[PBEsol] CV₂ (112̄0) [P3̄m1], 5.7-Å-thick slab: surface energy = 3.70 J/m²
[PET-OMat-S (machine-learned potential)] TiTaN (100) [Cmmm], 10.5-Å-thick slab: surface energy = 2.24 J/m²
[PBEsol] stishovite (SiO₂) [P4₂/mnm], (110) surface, 14.8-Å-thick slab: surface energy = 1.36 J/m² [experiment: SiO2 (amorphous): mean surface energy 0.259 J/m² (296 K, surface enthalpy, dried precipitated silica gel, heat of solution calorimetry)]
[r²SCAN] Cs₂O (112̄0) [R3̄m], 8.5-Å-thick slab (remark: doubtful: it includes the strain energy of another functional's geometry): surface energy = 0.19 J/m²
[PBEsol] TaNbC2 [C2/m], (100) surface, 4.4 Å film: surface energy = 1.93 J/m²
[PBE] GeSi₂N₄ (010) [P2₁/m], 4.4-Å-thick slab (remark: doubtful: it includes the strain energy of another functional's geometry): surface energy = 2.50 J/m²
[PET-MAD-S 1.6 (machine-learned potential)] ordered RuGe₀.₅Si₀.₅ (001) [P2₁], 9.5-Å-thick slab: surface energy = 2.34 J/m²
[MACE-MPA-0 (machine-learned potential)] dhcp Co (0001) [P6₃/mmc], 18.2-Å-thick slab: surface energy = 2.24 J/m² [experiment: Co (Fm-3m): mean surface energy 2.282 J/m² (high temperature, near melting point)]
[PBE] PtNi₃ (001) [C2/m], 8.5-Å-thick slab: surface energy = 1.77 J/m²
[PBEsol] Ta₂BP (112̄0) [R3̄m], 5.0-Å-thick slab: surface energy = 2.73 J/m²
[PBEsol] AlN [Fm-3m], (110) surface, 11.5 Å film: surface energy = 3.37 J/m²
[RPBE] SrZn₂Ag (110) [P4/mmm], 12.1-Å-thick slab (remark: doubtful: it includes the strain energy of another functional's geometry): surface energy = 0.08 J/m²
[r²SCAN] ω-Zr (0001) [P6/mmm], 14.5-Å-thick slab: surface energy = 2.19 J/m² [experiment: Zr (α (hcp), P63/mmc): mean surface energy 1.9 J/m²]
[PBE] Zr₂Ti₂NbN₅ (010) [Immm], 4.4-Å-thick slab (remark: doubtful: it includes the strain energy of another functional's geometry): surface energy = 1.20 J/m²
[PBE+D3] BaSeS [Cc], (010) surface, 4.9 Å film (remark: doubtful: it includes the strain energy of another functional's geometry): surface energy = 0.54 J/m²
[SevenNet-0 (machine-learned potential)] GaAlNAs [P3m1], (11-20) surface, 3.6 Å film: surface energy = 0.13 J/m²